First-principles data

ScNbO₄ (No. 115), at p = 8 GPa; DFT (PBE); volume: 10.4 A^3/atom
Fe₂Co₃Pt₃ (No. 115), under +4.5% shear between [001] and [100]; DFT (PBE); density of states N(E) averaged over approximately EF ± 0.2 eV: 0.827 states/eV per atom; spin polarization P close to the Fermi level: -46.42 %; maximum site-projected spin moment: 2.941 μ_B
Pb3SnTi2O9 (Cm); PBE0; calculated minimum direct band gap: 4.639 eV
BiSbTe₃, nanosheet, ΔL/L0 = +1.5% along the in-plane direction orthogonal to a shortest lattice vector, other dimensions clamped; DFT-LDA; ionisation energy: 4.58 eV
ZrSiC₂ (No. 156); DFT (PBEsol) (remark: doubtful); c: 22.13 angstrom
OsTcO₆ (No. 123); PW91; density of states N(E) averaged over approximately EF ± 0.2 eV: 0.289 states/eV per atom
Cd₂CuO₃ (No. 71); PET-OMAD-S (machine-learned potential); volume: 12.0 A^3/atom
Sr₂BN₂I (No. 166); DFT (PBE); electron effective mass: 0.37 mₑ
TaNbAsP (Imm2), +2% uniaxial strain along [100]; PET-OMat-S (machine-learned potential); elastic strain energy: 4.114 meV/atom; stress along the uniaxial loading direction (positive for tension): 3.984 GPa
Ba₂ZrTiO₆ (No. 123); DFT-LDA (remark: doubtful); hole eff. mass (directional harmonic avg.): 1.274 mₑ
NbRu₂IrO₈ (No. 44), at p = 2.5 GPa; r2SCAN+D3(BJ)-ATM; volume: 10.7 A^3/atom
GeSiCSn (No. 8), +1.5% isotropic strain within the (001) plane; DFT (PBEsol); density of states N(E) averaged over approximately EF ± 0.2 eV: 0.298 states/eV per atom
Rb₄AsF (No. 166); SevenNet-0 (machine-learned potential); B0: 18 GPa
AgGaO₂ (No. 156); DFT (PBEsol) (remark: doubtful); density of states N(E) averaged over approximately EF ± 0.2 eV: 0.183 states/eV per atom
CsCl-type ScPt; r2SCAN meta-GGA; density of states N(E) averaged over approximately EF ± 0.2 eV: 0.550 states/eV per atom; average electron speed at the Fermi level: 7.710 10⁵ m/s; modulus of rigidity (Hill average): 44.76 GPa; Hill-averaged Young's modulus: 122.3 GPa; elastic tensor component C11: 195.7 GPa; elastic tensor component C12: 130.4 GPa
Si₈CGe₇ (No. 5), +0.75% isotropic strain within the (001) plane; r2SCAN meta-GGA; cell length a: 12.11 angstrom; unit-cell edge length b: 5.428 angstrom; c: 10.75 angstrom; ρ: 3.917 g/cm3; average nearest-neighbour interatomic distance: 2.250 angstrom; smallest first-neighbour distance of silicon: 1.976 angstrom
Cd5S4Se (Cm); PET-OMAD-S (machine-learned potential); modulus of rigidity (Hill average): 15.90 GPa; Hill-averaged Young's modulus: 43.76 GPa; ν (Hill average): 0.376; longitudinal sound velocity vl (polycrystalline): 3.985 km/s; transverse acoustic velocity vT in polycrystalline form: 1.777 km/s; θD from elastic constants: 203.2 K
SnSi₅C₆ (No. 156), ε = +2.4% along [0001], all other strain components zero; GFN1-xTB (tight binding); hole eff. mass (directional harmonic avg.): 1.159 mₑ; elastic strain energy: 8.519 meV/atom; stress along the uniaxial loading direction (positive for tension): 9.629 GPa
YSc₆N₇ (No. 12), -2% isotropic strain within the (010) plane; DFT (PBEsol); longest center-to-vertex distance in the Y coordination polyhedron: 2.320 angstrom; out-of-plane strain normal to (010): 1.032 %
CsAgPb2I6 (P4/mmm); DFT (PBEsol); volume: 46.7 A^3/atom
Ga₄O₃ (No. 11); DFT-LDA; density of states N(E) averaged over approximately EF ± 0.4 eV: 0.126 states/eV per atom
Pb₂ZrHfO₆ (No. 123); DFT (PBE); volume: 14.5 A^3/atom
CrNbTe₄ (No. 65); DFT (PBE) (remark: doubtful: it includes the strain energy of another functional's geometry); formation enthalpy: -0.13 eV/atom
Ag2In2Sb (Cm); DFT (PBEsol); mean distance between the antimony site and the 11 closest atoms: 3.136 angstrom